DFT results

DFT (LDA) gives Zr3RuLiZn in I4/mmm (remark: doubtful: it includes the strain energy of another functional's geometry) a ΔE_mix vs. P4/mmm Zr₃RuZn₂ and P4/mmm Zr₃RuLi₂ of -40.99 meV per atom.